MoCl5 adsorbed on the Mo(110) surface precovered with 5.3 × 10^14 NH/cm², 1.12 nm² cell by rev-vdW-DF2 (remark: the layer rearranges into a higher form than its reference, and a lower one may exist; an adsorbed state may be short-lived; it may split as it lands) → net Bader charge on the adsorbate -1.87 e, work function change on adsorption 1.32 eV, highest harmonic wavenumber of the adsorbate 325 cm-1
atomic H adsorbed on Ru(10-15) precovered with 1.8 acac per nm², 1.69 nm² cell, acac: acetylacetonate by rev-vdW-DF2 → net Bader charge on the adsorbate -0.28 e, work function change on adsorption 0.00 eV, highest harmonic wavenumber of the adsorbate 1137 cm-1
acetone adsorbed on hydroxylated monoclinic ZrO2(-111), with 4.5 bridging OH per nm², coverage 0.75 per nm², intact by r²SCAN+rVV10 (remark: a bond of the surface opens) → net Bader charge on the adsorbate -0.13 e, vacuum level shift on adsorption -0.19 eV
hydrogen adatom on oxygen-precovered rhodium (111) (9.9 × 10¹⁴ O atoms/cm²), 1.01 nm² cell by rev-vdW-DF2 (remark: the search may have missed a lower arrangement of the layer) → net Bader charge on the adsorbate -0.09 e, work function change on adsorption -0.03 eV, highest harmonic wavenumber of the adsorbate 1186 cm-1
(1,3-cyclohexadiene)(methylcyclopentadienyl)iridium adsorbed on Ir(111), with a quarter layer of O in fcc hollows (2×2), coverage 0.98 per nm², intact by r²SCAN+rVV10 → net Bader charge on the adsorbate 0.37 e, work function change on adsorption -2.18 eV
CuOCp adsorbed on Cu(111) by rev-vdW-DF2 → net Bader charge on the adsorbate -0.84 e, work function change on adsorption (one adsorbate per 0.9 nm²) -0.70 eV, highest harmonic wavenumber of the adsorbate 3127 cm-1
N2 adsorbed on a free monolayer of MoS2, coverage 0.72 per nm², intact by r²SCAN+rVV10 → net Bader charge on the adsorbate -0.01 e, vacuum level shift on adsorption -0.01 eV
cyclo-CH(SiI)CHCHCHCH/CoSi(100) (Co/Si termination) by rev-vdW-DF2 → net Bader charge on the adsorbate -0.55 e, work function change on adsorption (one adsorbate per 1.17 nm²) -0.51 eV, highest harmonic wavenumber of the adsorbate 3094 cm-1
AlCl3 adsorbed on the clean TaC(100) surface, coverage 0.78 per nm², intact by r²SCAN+rVV10 → net Bader charge on the adsorbate 0.00 e, work function change on adsorption 0.40 eV
WOF4 adsorbate on the (101) surface of α-cristobalite SiO2 with a single silanol coverage of 4.9 per nm², coverage 0.61 per nm², intact by r²SCAN+rVV10 → net Bader charge on the adsorbate -0.06 e, vacuum level shift on adsorption 0.28 eV
Te(SiMe3)2 adsorbed on hydroxylated α-Al2O3(0001), with 15.3 bridging OH per nm², coverage 0.73 per nm², intact by r²SCAN+rVV10 → net Bader charge on the adsorbate 0.04 e, vacuum level shift on adsorption -0.14 eV
Ta(NH2)(HF)F4 adsorbed on N-terminated ε-TaN(10-11) by rev-vdW-DF2 (remark: some starts fell apart, so it may be short-lived) → net Bader charge on the adsorbate -0.76 e, work function change on adsorption (one adsorbate per 1.12 nm²) 0.83 eV, highest harmonic wavenumber of the adsorbate 3432 cm-1
SiMe3(NHSiMe3) adsorbed on bare AlN(10-10), coverage 0.59 per nm², intact by r²SCAN+rVV10 (remark: at best metastable, as a reacted form is lower in r2SCAN+rVV10) → net Bader charge on the adsorbate -0.17 e, vacuum level shift on adsorption -1.03 eV
Ta(CH3CH(CH2)CH3)Br4 surface species on the Al-terminated (110) facet of Al3Ta by rev-vdW-DF2 → net Bader charge on the adsorbate -1.65 e, work function change on adsorption (one adsorbate per 1.4 nm²) 0.46 eV, highest harmonic wavenumber of the adsorbate 3009 cm-1
SF6 adsorbed on fluorinated rutile TiO2(110), with 5.2 terminal F and 5.2 bridging F per nm², coverage 0.87 per nm², intact by r²SCAN+rVV10 (remark: the surface is metastable, as it has a lower form) → net Bader charge on the adsorbate 0.00 e, vacuum level shift on adsorption -0.09 eV
PhSH adsorbed on Si(100)-(2×1), with one Cl on each dimer atom, coverage 0.85 per nm², intact by r²SCAN+rVV10 → net Bader charge on the adsorbate 0.03 e, vacuum level shift on adsorption 0.02 eV
CH3NCH* on the Si-terminated RhSi(011) surface (MnP structure type, axes b < a < c) by rev-vdW-DF2 → net Bader charge on the adsorbate -0.50 e, work function change on adsorption (one adsorbate per 1.58 nm²) -0.58 eV, highest harmonic wavenumber of the adsorbate 3024 cm-1
MeOH adsorbed on fluorinated wurtzite ZnO(10-10), with 11.9 F per nm², coverage 0.75 per nm², intact by r²SCAN+rVV10 (remark: the surface is metastable, as it has a lower form) → net Bader charge on the adsorbate 0.05 e, vacuum level shift on adsorption -0.43 eV
acetone adsorbed on bare RuO2(110), coverage 0.85 per nm², intact by r²SCAN+rVV10 (remark: the slab's magnetism is unchecked; the slab's magnetism is probably much exaggerated) → net Bader charge on the adsorbate 0.12 e, work function change on adsorption -1.23 eV, magnitude of the adsorbate's Hirshfeld spin moment 0.02 μB
Ir(CH2CHCH2)(CO)2 adsorbed on the Al/Ir termination of IrAl(110) by rev-vdW-DF2 → net Bader charge on the adsorbate -0.67 e, work function change on adsorption (one adsorbate per 1.02 nm²) -0.47 eV, highest harmonic wavenumber of the adsorbate 3115 cm-1
CF2 adsorbed on the clean InP(110) surface, coverage 0.68 per nm², intact by r²SCAN+rVV10 (remark: a bond of the surface opens) → net Bader charge on the adsorbate -0.97 e, vacuum level shift on adsorption 0.26 eV
CH3CH(CH3)NCH(O)CHNCH(CH3)CH3* on Ni(111) by rev-vdW-DF2 → net Bader charge on the adsorbate -0.87 e, work function change on adsorption (one adsorbate per 1.32 nm²) -1.34 eV, highest harmonic wavenumber of the adsorbate 3017 cm-1
TiBr on the Si-terminated (111) surface of C54-phase TiSi2 by rev-vdW-DF2 → net Bader charge on the adsorbate 0.69 e, work function change on adsorption (one adsorbate per 1.36 nm²) 0.35 eV, highest harmonic wavenumber of the adsorbate 347 cm-1
β-Si3N4(0001) surface bearing 6.0 NH2 and 6.0 NH per nm², with adsorbed MoF6, coverage 0.67 per nm², intact by r²SCAN+rVV10 (remark: the gap nearly closes, so it's sensitive to the cell and method; at best metastable, as a reacted form is lower in r2SCAN+rVV10) → net Bader charge on the adsorbate -0.37 e, vacuum level shift on adsorption 1.15 eV